Task: estimate the GGA-PBEsol result for an adsorbed molybdenum cluster of 4 atoms on single-layer WSe2 (unreacted with the surface) (remark: the same calculation in r2SCAN+rVV10 missed its lab check; rests on an intact structure that is metastable against reacting with the surface).
Answer: energy of the heaped or upright form less the flat-lying form -0.50 eV

Q: What does transition-state theory on HSE06-D3(BJ)//r2SCAN+rVV10 give for the reaction C2H5* → H* + C2H4(g) (β-hydride elimination; the group's β H atom goes to a surface P atom that is bonded to its site) at the two atoms of one dimer (In-C2H5 and bare P) on otherwise clean mixed-dimer InP(001)-(2×4) surface (2.77 nm² cell) (remark: not checked against measurements)?
A: The log₁₀ of the first-order rate constant for barrier crossing at 400 °C, in s⁻¹ is 6.0, the log₁₀ of the first-order rate constant for barrier crossing at 550 °C, in s⁻¹ is 7.2 and the log₁₀ of the first-order rate constant for barrier crossing at 700 °C, in s⁻¹ is 8.0.

Task: estimate the ωB97M-V//PBE0-D3(BJ) result for the gas-phase reaction B(OEt)3 → BH(OEt)2 + MeCHO (remark: not checked against measurements).
Answer: ΔH^‡(298 K), single step 284.7 kJ/mol, Δ‡G (one step, 298 K, 1 bar) 282 kJ/mol, Δ‡G (one step, 500 K, 1 bar) 279 kJ/mol and Δ‡G (one step, 700 K, 1 bar) 277 kJ/mol

Q: What does r2SCAN+rVV10 give for Ti_1 on clean GaN(10-10) (remark: this method missed its lab check on barriers; the adatom is metastable, as it's lower once it enters or rearranges the surface; assumes that the spin changes freely along the path)?
A: The hopping diffusion barrier E_hop along the lowest-barrier direction is 0.893 eV and the activation energy for adatom hopping in the second easiest direction is 2.725 eV.

Q: What does r2SCAN-D4//ωB97X-D3(BJ) give for gaseous IrBr2⁻ (triplet, anion of: iridium dibromide) (remark: the singlet is spin-contaminated, so the true gap is probably about twice this)?
A: The relative electronic energy of the singlet (triplet = 0) is 0.43 eV.

Q: What does r2SCAN-D4/SMD//B3LYP-D4 give for the breaking of the Ti-O bond in a cluster model of TiO2, Ti(OH)3-OTi(OH)3, on reaction with F⁻ in the aqueous phase (3 further explicit waters, etchant at 1 mol/L, a path on which the metal first binds the new group) (remark: this method missed its lab check; includes the metal's uptake of water; the metal may hold too few waters; forms with a further bridge, which can be much lower, were left out)?
A: The Gibbs free energy of association of the separated reactants into the reactant complex at 25 °C is -5.2 kJ/mol, the free energy of the Ti–F bond-forming transition state TS1 relative to the isolated reactants at 25 °C is 7.7 kJ/mol, the ΔG of the intermediate vs. separated reactants (bond intact, new ligand other than H2O on the metal, 25 °C) is -22.2 kJ/mol, the Gibbs free energy change ΔG on going from the separated reactants to the second TS (Ti–O scission) at 25 °C is 20.0 kJ/mol and the Gibbs free energy of the product complex relative to the separated reactants at 25 °C is 10.9 kJ/mol.

Q: What does r2SCAN+rVV10 on rev-vdW-DF2 geometries give for an ordered monolayer of the phosphonic acid C2H7O3P (R-PO(OH)2 → RPO3H* + H*, R = ethyl, H* on a surface anion) on Al2O3(0001) (α phase, clean surface) (2.56 molecules per nm², 1 per cell) (remark: not checked against measurements; protons moved, so the layer isn't quite the equation's product; includes a rearrangement of the surface)?
A: The ΔE_rxn per molecule (vs uncoated surface + gas, negative if favourable) is -4.83 eV.

Q: What does ωB97M-V/SMD//B3LYP-D4 give for the aqueous cleavage of the Si-N bond of Si(SiH3)(NH2)2-NHSiH3 (a cluster model of silicon-rich nitride) by F⁻ (3 further explicit waters, etchant at 1 mol/L, associative path) (remark: this method missed its lab check; the vibrations don't confirm a saddle)?
A: The electronic energy change from the separated reactants to transition state 3 (Si-N bond dissociation) is 7.1 kJ/mol.

Q: What does ωB97M-V//ωB97X-D3(BJ) give for gaseous AlBr3(SMe2) (name: tribromo(dimethyl sulfide)aluminium)?
A: The Br 4p character of the orbital vacated on vertical ionization is 100 % and the root-mean-square (RMS) radius of the orbital from which the electron is removed in vertical ionization is 2.5 angstrom.

Q: What does transition-state theory on optB88-vdW//r2SCAN+rVV10 give for the reaction O-H* + HfI4 → O-HfI3* + HI at a full inhibitor layer of (dimethylamino)trimethylsilane (bound by SiMe3(NMe2) + H* → SiC3H9* + C2H7N; 2.5 per nm²) on a-HfO2 with an OH site density of 6.7 sites/nm² (1.19 nm² cell, gas at 10 Pa) (remark: not checked against measurements; one patch of a glass that a learned potential made; with estimated vibrations)?
A: The log10(k/s⁻¹) from the adsorbed state at 250 °C is -0.7.

Task: estimate the r²SCAN result for a Zn atom (bonded to 4 O at 1.91 to 2.09 Å) in amorphous multicomponent oxide with In, Ga and Zn cations in a mole ratio of 1:1:2 (defect-free, quenched sample 5) (remark: such values missed their lab check; a learned potential made the glass).
Answer: ⁶⁷Zn quadrupole coupling C_Q (eQV_zz/h) -21.8 MHz and quadrupolar asymmetry 0.45

Q: What does HSE06+rVV10 on r2SCAN+rVV10 geometries give for one Ru atom on free-standing graphene with a six-atom hole (one ring) whose 6 rim atoms each carry one H (remark: the same calculation in r2SCAN+rVV10 missed its lab check; a lower path may be missing; an electronic state is unsure)?
A: The ΔETS for atom permeation, referenced to the gas-phase atom is -0.46 eV and the ETS for penetration vs. adatom on the pristine sheet is 0.90 eV.

Task: estimate the scalar-relativistic MP2 result for the hydrogen–silver neutral-atom pair in isolation (lowest electronic state found, head-on collision, by centre-of-mass energy) (remark: not checked against measurements).
Answer: classical turning point at 1000 eV 0.1943 angstrom and classical turning point at 3000 eV 0.1044 angstrom

Q: What does CCSD(T)//ωB97X-D3(BJ) give for the gas-phase dissociative electron attachment e⁻ + SiMe(OMe)2 → SiMe(OMe) + OCH3⁻ (remark: not checked against measurements)?
A: The Eth (thermochemical, 0 K) is 1.80 eV.

Q: What does LAK on r2SCAN geometries give for a Zn atom (bonded to 4 O; 3.40 Å from the defect) at interstitial H (charge -1; as H on metal; nearest metals Ga at 1.6 Å, Ga at 2.4 Å, Zn at 2.4 Å, Zn at 2.9 Å and In at 3.2 Å) in amorphous multicomponent oxide with In, Ga and Zn cations in a mole ratio of 5:1:6 (remark: such values missed their lab check; a learned potential made the glass; usually not the lowest form at this charge)?
A: The ⁶⁷Zn quadrupole coupling C_Q (eQV_zz/h) is 12.5 MHz.

Task: estimate the GGA-PBEsol result for H at the Σ7 (21-30)[0001] STGB in hcp Ru (1.64 solute atoms per nm²) (remark: the same calculation in r2SCAN missed its lab check).
Answer: E_seg at the most stable site (reference: most stable site in bulk Ru, negative = bound) -0.31 eV

Task: estimate the HSE06 on r2SCAN geometries result for an In atom (neighbours O at 2.08, 2.12, 2.13, 2.27, 2.34 and 2.38 Å; H at 2.12 Å; nearest metal Ga at 3.07 Å; 2.12 Å from the defect) at interstitial H (charge 0; as H on metal; nearest metals In at 2.1 Å, Ga at 2.7 Å, In at 2.8 Å, In at 3.2 Å and Ga at 3.2 Å) in amorphous In-Ga oxide (In:Ga = 2:1) (remark: a learned potential made the glass; the structure isn't a minimum in HSE06; this method's Ga and In couplings were 30 to 70% too small in two measured radicals; the isotropic part lacks core polarization; this form is never the stable one in HSE06).
Answer: Fermi contact term for ¹¹⁵In -176 MHz, smallest-magnitude principal value of the ¹¹⁵In hyperfine tensor -151 MHz, principal ¹¹⁵In hyperfine coupling constant of intermediate magnitude -187 MHz and ¹¹⁵In HFCC (largest-magnitude principal component) -191 MHz

Q: What does ωB97X-D3(BJ) give for gaseous SbF2Cl (name: chlorodifluoroantimony)?
A: The Sb–F distance (center to ligand) is 1.893 angstrom, the distance between Sb and Cl is 2.308 angstrom, the angle subtended at Sb by Cl and F is 96 deg and the F-Sb-F bond angle is 94 deg.

Q: What does r2SCAN+rVV10 give for MoO2Cl2 adsorbed on a full inhibitor layer of ethanethiol (bound by EtSH → C2H5S* + ½ H2; 5.0 per nm²), less one molecule per cell, on bare (100) face of TiN (1.78 nm² cell) (remark: its electronic state is in doubt; the inhibitors move aside, over an unknown barrier)?
A: The smallest separation between an Mo atom of the molecule and an S atom of an inhibitor is 2.61 angstrom, the shortest adsorbate–surface O–Ti distance (O of the adsorbate, Ti of the surface) is 1.90 angstrom, the height of the precursor's Mo relative to the undisturbed layer's topmost non-H atom is -1.6 angstrom and the net QTAIM (Bader) charge of the adsorbed species is -1.20 e.

Task: estimate the r2SCAN ΔSCF on HSE06 geometries result for the mean line of the regular Al atoms inside the amorphous Al2O3 in a stack of Al2O3-covered GaN(0001) (remark: one small model of the interface; the glass has partly ordered).
Answer: Al 2p CEBE relative to Ev of GaN, calibrated using a single measured line 73.52 eV

Q: What does rev-vdW-DF2 give for adsorbed Al(C2H5)2 on Al/Ir-terminated IrAl(110) (remark: this method missed its lab check)?
A: The formation energy relative to Al(s), CH4(g) and H2(g) is 0.85 eV.

Task: estimate the HSE result for a near-interfacial H_i defect in the SiO2-on-Si(001) structure (model #3) (5.6 Å into the amorphous SiO2 from interface 1, bonded to 1 O at charge +1, bonded to 1 Si at charge -1, Fermi level at the VBM of Si, against H2 molecules) (remark: one site in one model; its depth differs with its charge; not checked against measurements).
Answer: ΔEf, charge state -1 2.81 eV

Q: What does ωB97M-V with measured sublimation enthalpies give for the reaction Mo(acac)3(g) + 3/2 H2(g) → Mo(s) + 3 CH3CCC(CH3)O(g) + 3 H2O(g) (acac: acetylacetonate) (remark: this method missed its lab check)?
A: The change in enthalpy on reaction, ΔH, at 298 K is 5.94 eV.

Q: What does rev-vdW-DF2//r2SCAN+rVV10 give for the removal of one surface atom as H2O(g) on hydroxylated anatase TiO2(001) with 4.7 singly coordinated OH per nm², after adsorbing 4.7 HCl per nm² (1.28 nm² cell) (remark: not checked against measurements; an upper bound)?
A: The E_removal (easiest site found, any ligands from the surface) is 1.20 eV.

Task: estimate the HSE06 on r2SCAN geometries result for a Ga atom (bonded to 4 O; 3.76 Å from the defect) at interstitial H (charge -1; as H on metal; nearest metals In at 1.8 Å, In at 1.9 Å, Zn at 2.8 Å, Zn at 3.0 Å and Zn at 3.3 Å) in InGaZnO4 (amorphous, low density, 5.24 g/cm³) (remark: such values missed their lab check; a learned potential made the glass; usually not the lowest form at this charge; includes a lasting rearrangement of the glass).
Answer: ⁷¹Ga quadrupole coupling C_Q (eQV_zz/h) 17.8 MHz

Task: estimate the r2SCAN-D4//ωB97X-D3(BJ) result for the gas-phase dissociation AlCl3(PMe3) → AlCl3 + PMe3 (remark: not checked against measurements).
Answer: bond dissociation energy D_0 1.63 eV

Task: estimate the r2SCAN+rVV10 result for the etch step *AlF + HF(g) → *AlF-F + H (on 1 N) (HF splitting its H-F bond) on AlN(0001), with three F for every four top Al atoms (at a site with one N that starts bonded to Al at 1.91, Al at 1.91, Al at 1.91 and Al at 1.91 Å, 1.00 nm² cell) (remark: the polar slab has an unscreened field; the saddle covers only a later part of the step).
Answer: ZPE(TS) − ZPE(adsorbed reactant) -0.07 eV and zero-point energy correction to the TS energy with respect to the isolated reactants 0.00 eV

Q: What does DFT-LDA give for rutile TiO2 with 2 Y_Ti and 1 V_O per 8-f.u. cell (lowest arrangement found, (001) film at 0% biaxial strain, space group Imm2, the ideal rutile cell's axes a ≤ b, single domain at 0 K and fixed strain) (remark: the same calculation in r2SCAN+rVV10 missed its lab check; undoped rutile TiO2 comes out much too soft)?
A: The cross-plane relative permittivity εr from the D–E chord between ±1 MV/cm is 39.5, the field-induced polarization perpendicular to the film at 1 MV/cm is 3.40 μC/cm² and the out-of-plane energy storage density at 1 MV/cm is 1.70 J/cm³.

Q: What does r²SCAN give for a Ga atom (bonded to 4 O; 3.22 Å from the defect) at interstitial H (charge -1; as H on metal; nearest metals Ga at 1.5 Å, Ga at 3.0 Å, Ga at 3.1 Å, Ga at 3.1 Å and Ga at 3.2 Å) in amorphous Ga2O3 (remark: such values missed their lab check; a learned potential made the glass; usually not the lowest form at this charge)?
A: The ⁷¹Ga quadrupole coupling C_Q (eQV_zz/h) is 29.0 MHz and the quadrupolar asymmetry is 0.31.

Q: What does GGA-PBEsol give for a free-standing 0.49 nm thick (110) film of Co (space group Fm-3m) (4 atomic layers, 300 K, current along [1-10]) (remark: not checked against measurements)?
A: The ballistic-limit G/W is 9.23 G₀/nm, the ballistic conductance normalised to cross-sectional area is 1.46 ×10¹⁵ S/m², the ratio of ballistic conductance per cross-sectional area to that of the bulk is 0.878, the bulk-normalized conductivity (CRTA, same τ as bulk) is 0.853 and the relative contribution of the majority spin channel to the total ballistic conductance is 42 %.

Task: estimate the HSE06 (partly with r2SCAN force constants) + Boltzmann transport (3- and 4-phonon and isotope scattering) result for BN (space group F-43m, cubic) (remark: only informally compared with measurements).
Answer: lattice contribution to thermal conductivity at 300 K including boundary scattering with Lb = 20 nm 69.3 W/(m·K), lattice contribution to thermal conductivity at 300 K including boundary scattering with Lb = 100 nm 225 W/(m·K) and lattice contribution to thermal conductivity at 300 K including boundary scattering with Lb = 1000 nm 579 W/(m·K)

Q: What does ωB97M-V//ωB97X-D3(BJ) give for gaseous IrOF (name: fluorooxoiridium)?
A: The spin multiplicity of the ground state is 1.